Calculated properties

Q: What does GGA-PBEsol give for FeB-type titanium monosilicide (Pnma)?
A: The average volume per atom is 14.5 Å³ per atom.

Task: estimate the MS-PBEl result for zinc fluorotitanate (Fm-3m) (-3% biaxial strain in the (001) plane).
Answer: average volume per atom 14.5 Å³ per atom

Task: estimate the GGA-PBEsol result for MgPb3S4 (C2/m).
Answer: average volume per atom 23.7 Å³ per atom

Task: estimate the PET-OMat-S (machine-learned potential) result for MgPb2SnTe4 (P2/m).
Answer: average volume per atom 32.6 Å³ per atom